Calculated properties

Crystal	Space group	Case	Functional	Result
Hf<sub>5</sub>Bi<sub>4</sub>	I4/m	point defect Bi<sub>i</sub><sup>×</sup>, 27-atom cell	rMS-RPBEl	density of states within about 0.4 eV of the Fermi energy 0.792 states/eV per atom
(110) HfTiCu surface	P4/nmm	4.3 Å film	r2SCAN	WF 4.05 eV